First-principles data

formula & space group & case & theory & remark & result \\
\hline
Rb₃BiO (201̄) surface & Cm, #8 & - & r2SCAN+rVV10 & may be polar & E_surf 0.24 J/m2 \\
ErCl₂ (erbium dichloride) & F4̄3m, #216 & (211) surface & r2SCAN+D4 & - & E_surf 0.48 J/m2 \\
Ni₆GeSi & P4/mmm, #123 & - & DFT (r2SCAN) & - & volume 10.7 Å³/atom \\
WIr & P4/mmm & - & DFT (r2SCAN) & - & modulus of rigidity 211 GPa; E-modulus 529 GPa \\